DFT results

With r2SCAN, we obtain for interstitial O near the interface of SiO2 on Si0.75Ge0.25(001) strained to Si (3.7 Å from interface 2 on the a-SiO2 side, q = 0: 1 O + 1 Si neighbours, q = -2: 2 Si neighbours) (remark: one site in one model; one charge is only metastable; its depth differs with its charge; the same calculation in HSE06 missed its lab check) a transition level above valence band of Si0.75Ge0.25 (0/-1) of -0.59 eV.